First-principles data

CoOF (P41212)
functional: DFT-r2SCAN
remark: not the ground state
volume: 9.7 Å³ per atom

GdVO4 (I41/amd), -2.4% uniaxial strain along [001]
functional: PBEsol+U+SOC
magnetic moment: 1.16 μB per atom

Al4SnSb2Se (I-42m)
functional: SCAN
remark: doubtful: it includes the strain energy of another functional's geometry
formation energy: -0.24 eV per atom

Sn2Cd3Hg3Se2Te6 (P1)
functional: DFT-r2SCAN
volume: 33.1 Å³ per atom

La2PbTiO6 (R3, No. 146)
functional: TASK
remark: doubtful
hole mass (harmonic mean over directions): 1.702 m_e

MnRhPdGa (F-43m, No. 216)
functional: DFT-PBEsol
volume: 13.8 Å³ per atom

AlB4N5 (I-4m2, No. 119), -1.5% biaxial strain in the (100) plane
functional: DFT-PBEsol
remark: doubtful
hole mass (harmonic mean over directions): 0.933 m_e

In2Al3As3Bi2 (Imm2, No. 44), on the lattice of In2Al3As3Sb2
functional: DFT-HSE06
calculated band gap: 0.43 eV

PN2F5 (P1, No. 1)
functional: r2SCAN+D3(BJ)
formation energy: -2.08 eV per atom

HfPt2Se6 (C2/m)
functional: HSE06+D3(BJ)
remark: doubtful: it includes the strain energy of another functional's geometry
formation energy: -0.76 eV per atom

PSnF7 (P-1, No. 2)
functional: DFT-HSE06
calculated smallest direct gap: 6.348 eV

Au2AlGaO4 (R-3m, No. 166), on the lattice of Ag2AlGaO4
functional: DFT-HSE06
calculated smallest direct gap: 2.617 eV
shear modulus (Hill average): 71.77 GPa
Young's modulus (Hill average): 190.8 GPa
elastic constant C11: 300.8 GPa
elastic constant C12: 107.0 GPa
elastic constant C13: 101.7 GPa